DFT results

At the DD-PBE0 on HSE06 geometries level, yttrium substituting for hafnium paired with indium substituting for hafnium in monoclinic hafnium dioxide (charge -1, spin 1/2, about C1 symmetry, nucleus: Y with 7 O at 2.17 to 2.34 Å, part of the defect, 4.3 Å from the atom with the most spin) (remark: this charge is never the stable one; the isotropic part lacks core polarization) shows an isotropic part of the ⁸⁹Y hyperfine tensor of -1.58 MHz and an axial component b of the ⁸⁹Y hyperfine tensor (where A∥ = a + 2b) of -0.56 MHz.

At the PBEsol on HSE06 geometries level, Fe on Y's site in cubic Y2O3 in Ia-3 (charge +2, spin 3/2, on the Y site with 6 O at a mean 2.28 Å, about S6 symmetry, nucleus: Y with 6 O at 2.21 to 2.42 Å, 3.47 Å from the atom with the most spin, mean of 6 alike) (remark: hardly checked against measurements for such a metal; the isotropic part lacks core polarization) shows an isotropic part of the ⁸⁹Y hyperfine tensor of -2.66 MHz and an axial component b of the ⁸⁹Y hyperfine tensor (where A∥ = a + 2b) of -0.54 MHz.